DFT (r2SCAN) predicts that barium yttrium oxide (Pnma) has a field gradient Vzz (Ba) of -9.90 ×10²¹ V/m², a field gradient's asymmetry (Ba) of 0.33, a quadrupole coupling size (Ba) of 56.5 MHz and a highest NQR line (Ba) of 28.8 MHz.